Simulation summary

[ωB97X-D3(BJ)] the gas-phase protolysis Ir(acac)(CO)2 + (CH3)2NNH2 → Ir(CH3N(CH3)NH)(CO)2 + Hacac, Hacac: acetylacetone (enol), acac: acetylacetonate: reaction entropy at 298 K and 1 bar = 14.4 J/(mol K), zero-point contribution to the reaction enthalpy = -1.2 kJ/mol
[ωB97X-D3(BJ)] vapor-phase conversion of SiH3N(CH3)2 and In(CH3)3 into SiH2(CH3)(N(CH3)2) and InH(CH3)2 via exchange of ligands: reaction entropy at 298 K and 1 bar = -16.1 J/(mol K), zero-point contribution to the reaction enthalpy = -0.6 kJ/mol